formula & symmetry & functional & ρc_v (PBEsol, harmonic, 298 K) [MJ/(m³·K)] \\
\hline
rhombohedral Ca$_2$CoMnO$_6$ (calcium cobalt manganese oxide) & #148 & derived from r²SCAN+U and from harmonic phonons (PBEsol) & 3.20 \\
Li2UF6 & P31m & derived from r²SCAN+U and from harmonic phonons (PBEsol) & 3.27 \\
rhombohedral Gd$_2$MgFeO$_6$ (gadolinium magnesium iron oxide) & #148 & derived from r²SCAN+U and from harmonic phonons (PBEsol) & 2.95 \\